crystal & space group & theory & electrons per atom (filled shells, Rb 4p) & band centre from the valence band top (filled shells, Rb 4p) [eV] & electrons per atom (filled shells, Mn 3d) & band centre from the valence band top (filled shells, Mn 3d) [eV] & electrons per atom (filled shells, F 2p) & band centre from the valence band top (filled shells, F 2p) [eV] \\
\hline
Rb3CaMn2F9 & P-3m1 & r²SCAN+U & 6.0 & -9.64 & 5.1 & -1.53 & 5.8 & -3.83 \\